According to r²SCAN, an N dangling bond (backed by two Si) near the interface of Si2N2O on Si(001) (0.9 Å into the amorphous Si2N2O from interface 1, total charge 0, reaction: N-H → bare N + H in a nearby bond) (remark: one path at one site in one model; the bonds that change differ from those named; not checked against measurements) has an energy of the initial state relative to the neutral passivated site alone of 0.28 eV, an energy of the transition state relative to the neutral passivated site alone of 2.72 eV and an energy of the final state relative to the neutral passivated site alone of 0.82 eV.

According to RPBE, an N DB with two Si back bonds near the Si3N4/GaN interfaces on the polar faces (3.3 Å into the amorphous Si3N4 from interface 2, the N face, (000-1), of GaN against Si3N4, total charge 0, reaction: N-H → bare N + H on a nearby anion) (remark: one path at one site in one model; the reactants have a lower arrangement; not checked against measurements) has an energy of the initial state relative to the neutral passivated site alone of 0.30 eV.